crystal  case  theory  remark  isotropic hyperfine parameter a for ⁴⁷Ti [MHz]  A_dip(⁴⁷Ti) (A∥ = A_iso + 2A_dip) [MHz]
anatase TiO2  Ni substituting for Ti (Ni_Ti), charge -1, spin 1/2, about D2d symmetry, nucleus: Ti with 6 O at 1.93 to 2.03 Å, 2.99 Å from the atom with the most spin, mean of 4 alike  PBEsol on HSE06 geometries  hardly checked against measurements for such a metal  0.46  -0.20